LAK ΔSCF on r2SCAN geometries predicts that a Zn atom (neighbours O at 2.01, 2.13, 2.15, 2.26 and 2.34 Å; H at 1.71 Å; nearest metal Zn at 2.82 Å; 1.71 Å from the defect) at interstitial H (charge -1; as H on metal; nearest metals Zn at 1.7 Å, Zn at 1.7 Å, In at 2.6 Å, Zn at 2.8 Å and Zn at 3.0 Å) in amorphous In-Zn oxide (In:Zn = 1:3) (remark: not checked against measurements; a learned potential made the glass; usually not the lowest form at this charge; includes a lasting rearrangement of the glass; without the cell's charged background, about 0.2 eV higher per unit of positive charge) has an E_B(Zn 2p) − ⟨E_B(Zn 2p, defect-free film)⟩ of -0.19 eV.
hybrid DFT (HSE06) gives interstitial Li in monoclinic HfO2 in P21/c (charge 0, spin 1/2, about C1 symmetry, nucleus: Hf with 7 O at 2.05 to 2.26 Å, 5.62 Å from the atom with the most spin) (remark: hardly checked against measurements for such a metal; this charge is never the stable one; the orbital term is left out, and may be large; the isotropic part lacks core polarization) a smallest-magnitude principal value of the ¹⁷⁷Hf hyperfine tensor of 16.2 MHz, an intermediate-magnitude principal value of the ¹⁷⁷Hf hyperfine tensor of 17.2 MHz and a ¹⁷⁷Hf A-tensor eigenvalue of largest magnitude of 17.6 MHz.
optB88-vdW on rev-vdW-DF2 geometries gives an ordered monolayer of the aminosilane C10H17NSi (O-H* + R-SiMe2(NMe2) → O-SiMe2R* + HNMe2, R = phenyl) on α-quartz SiO2(0001) with 9.7 geminal silanols per nm² (remark: not checked against measurements; a small difference, which magnifies errors; at one density or more, includes a rearrangement of the surface) a differential reaction energy per molecule from 2.44 to 3.25 molecules/nm² (negative = favorable) of 1.2 eV.
ωB97X-D3(BJ) gives the transition state of the gas-phase ligand exchange Rh(C2H4)2Cp + AlCl3 → Rh(C2H4)2Cl + AlCpCl2 (singlet path, step 1 of 2) a r(Al–C) for the bond made in the reaction of 2.03 angstrom and an Al-C Mayer bond order (bond formed by the reaction) of 0.79.
HSE06 (relaxed in HSE06) gives a single N-for-O substitution in a low-density model of amorphous InGaZnO4 at 5.53 g/cm³ (at an O site originally bonded to Zn at 1.98 Å, In at 2.15 Å, In at 2.40 Å, In at 2.40 Å) (remark: a learned potential made the glass; not checked against measurements, and a related check on crystals missed; one site in one model) a V_O filling energy per ½N2 (charge 0 vacant, -1 occupied, ε_F at the CBM, negative if energy is released) of 1.41 eV and a V_O filling energy per ½N2 (charge +2 vacant, -1 occupied, ε_F at the CBM, negative if energy is released) of 1.45 eV.
hybrid DFT (HSE06) predicts that Sb on Zr's site in monoclinic ZrO2 in P21/c (in its lowest form at each charge) (remark: not checked against measurements) has a (1+/1-) CTL above the VBM of 3.21 eV, a ∂(ε(+1/-1) − E_VBM)/∂P of 30 meV/GPa and a pressure coefficient of E_C − ε(+1/-1) of -33 meV/GPa.
rev-vdW-DF2//r2SCAN+rVV10 predicts that the reaction SiH4(g) → SiH3* + H* (dissociative adsorption) at two neighbouring atoms of a step's edge (bare Si and bare Si) on H-covered Si(001)-(2×1) with unrebonded SB step edges, apart from the reacting sites (4.73 nm² cell) (remark: r2SCAN+rVV10 missed its lab check on barriers; a spin crossing wasn't calculated) has an activation energy from the adsorbed state of -0.01 eV, a ΔE_TS with reactants at infinite separation as reference of -0.23 eV, an activation energy for the back reaction of 2.05 eV and an energetic span δE, max(E_j − E_i) with state j after state i of 0.00 eV.
DFT (r2SCAN) predicts that an O atom (bonded to 3 Ga and 1 Zn; 2.90 Å from the defect) at an O vacancy (charge +2; the missing O was bonded to 1 Ga and 3 Zn; nearest metals Zn at 1.9 Å, Zn at 2.4 Å, Ga at 2.8 Å, Zn at 3.0 Å and Zn at 3.1 Å) in amorphous In-Ga-Zn-O (In:Ga:Zn = 1:3:6) (remark: such values missed their lab check; a learned potential made the glass) has a C_Q(¹⁷O) of 1.95 MHz and a η_Q of 0.70.
r2SCAN+rVV10 gives anatase TiO2 with 1 Ga for Ti and 1 Sb for Ti in 8 formula units (lowest arrangement found, stress-free) (remark: this method missed its lab check; these methods wrongly put other TiO2 phases below rutile) a relative phase energy E − E(rutile) of 71.8 meV per formula unit.
LAK + Landauer transport gives F-decorated Σ3 (112)[1-10] coherent twin boundary of bcc Mo (interstitial, 2.74 solute atoms per nm²) (remark: the same calculation in r2SCAN missed its lab check on pure metals' clean boundaries) an excess specific resistance relative to the clean boundary of 0.316 fΩ m², an area-specific resistance of 0.982 fΩ m², an electron reflection coefficient R (mean) of 53.1 % and an areal Landauer conductance of 0.5407 ×10¹⁵ S/m².
rev-vdW-DF2 gives Ni(CO)4 on the Ni/Si-terminated NiSi(111) surface at an initial Si adatom coverage of 5.2 nm⁻² (1.16 nm² cell) (remark: the surface itself rearranges; an adsorbed state may be short-lived) a largest C-O bond length inside the adsorbate of 1.41 angstrom.
rev-vdW-DF2 gives an ordered monolayer of the thiol C6HF5S (R-SH → RS* + H*, R = pentafluorophenyl, H* on a surface anion) on clean (0001) facet of α-phase Al2O3 (3.41 molecules per nm², 2 per cell) (remark: not checked against measurements) a per-molecule reaction energy ΔE_r (from the uncoated surface and gaseous reactant, ΔE_r < 0 favorable) of -1.84 eV and an area-normalized reaction energy with respect to the uncoated substrate and the vapor (negative values favorable) of -6.3 eV/nm².
DFT (PBEsol) predicts that the point defect Si_Ta in Ta in Im-3m (remark: this method missed its lab check) has a defect relaxation volume of -4.5 Å³, a biaxial strain coefficient of the formation energy, (110) plane, tensile strain positive of 56 meV/% and a slope of defect formation energy vs. axial tensile strain, uniaxial stress in the [100] direction of 15 meV/%.
HSE06 on r2SCAN+rVV10 geometries predicts that wurtzite BN, 180° domain wall, (10-10) wall plane (the zigzag inversion boundary IDB*, at -2% biaxial strain across the polar axis) (remark: not checked against measurements; the path didn't fully converge) has a domain-wall motion barrier per unit wall area of 1771.5 mJ/m².
rev-vdW-DF2 gives the reaction Ru(C2H5)Cp(CO)2* → Ru(cyclo[CCHCHCHCH])(C2H5)(CO)2* + H* on Ru(10-15) (remark: this method missed its lab check) a reaction barrier measured from the adsorbed reactant of 0.35 eV and a transition-state energy referenced to the vapor-phase reactant of -3.14 eV.
DFT (PBEsol) gives polar orthorhombic (Pca21) Hf0.5Zr0.5O2 with In on 6.25% of the cation sites and Ta on 6.25% of the cation sites (stress-free, one quasi-random Hf14Zr14In2Ta2O64 cell, lowest unconstrained path found for polarization reversal in 32 formula units) (remark: not checked against measurements) a transition-state energy for polarization switching, relative to the initial polar state of 49.6 meV per formula unit.
r2SCAN + Landauer transport gives Ag at the Σ11 (113)[1-10] symmetric tilt grain boundary in fcc Ir (substituting for Ir, 8.16 solute atoms per nm²) (remark: this method missed its lab check on pure metals' clean boundaries; may not be converged) an excess specific resistance relative to the clean boundary of 0.528 fΩ m², an area-specific resistance of 0.812 fΩ m², an electron reflection coefficient R (mean) of 62.3 % and an areal Landauer conductance of 0.7667 ×10¹⁵ S/m².
optB88-vdW//rev-vdW-DF2 gives the reaction iPr-dad* → CH3CH(CH2)NCHCHNCH(CH3)CH3* + H* on Ni-terminated δ-Ni2Si(100) (axes b < a < c) (iPr-dad: 1,4-diisopropyl-1,4-diazabutadiene) (remark: the same calculation in rev-vdW-DF2 missed its lab check) a reaction barrier measured from the adsorbed reactant of 1.15 eV and a transition-state energy referenced to the vapor-phase reactant of -1.48 eV.
rev-vdW-DF2 gives the reaction Rh(CH2CHCHCH2)Cp(g) + 1/4 CH3OH(g) → Rh(s) + CpH(g) + CH2CHCHCH2(g) + 1/4 CO(g) (remark: this method missed its lab check, putting depositions too far uphill) an electronic energy change of the reaction, ΔE of 0.27 eV, a reaction free energy at 200 °C with each gas at 1 bar of -0.67 eV, a reaction free energy at 300 °C with each gas at 1 bar of -0.85 eV and a reaction free energy at 400 °C with each gas at 1 bar of -1.02 eV.
PBE0-D3(BJ)//ωB97X-D3(BJ) gives the gas-phase ion-pair formation e⁻ + AsH2(tBu) → AsH2⁻ + tBu⁺ + e⁻ (remark: not checked against measurements) a thermochemical threshold at 0 K of 7.86 eV.
HSE06 on r2SCAN geometries predicts that an O atom (bonded to 3 In; 3.00 Å from the defect) at an O vacancy (charge +2; the missing O was bonded to 3 In; nearest metals In at 2.3 Å, In at 2.6 Å, In at 2.6 Å, Zn at 2.9 Å and In at 2.9 Å) in amorphous In-Ga-Zn oxide (In:Ga:Zn = 5:1:3) (remark: such values missed their lab check; a learned potential made the glass) has a C_Q(¹⁷O) of 3.76 MHz.
ωB97X-D3(BJ) gives the transition state of the gas-phase protolysis Ru(C2H5)Cp(CO)2 + N2H4 → Ru(NH2NH)Cp(CO)2 + C2H6 (singlet path) a Ru···C separation in the bond undergoing cleavage of 2.34 angstrom, a Ru–C Mayer BO (bond being broken) of 0.47, a H···N separation in the bond undergoing cleavage of 1.25 angstrom, a H–N Mayer BO (bond being broken) of 0.40, a forming Ru–N bond length of 2.13 angstrom and a Mayer bond index for the forming Ru-N bond of 0.76.
scalar-relativistic r2SCAN gives an isolated neutral Ar–Mn atom pair (lowest electronic state found) a gap from the lowest to the next electron configuration found with the atoms 2.2 Å apart of 0.95 eV.
ωB97X-D3(BJ) predicts that gaseous MoCl3(OEt) (name: trichloro(ethoxo)molybdenum) has a highest Hirshfeld atomic spin density on any Cl atom of 0.13 and a Hirshfeld ρ_spin(OEt) of 0.10.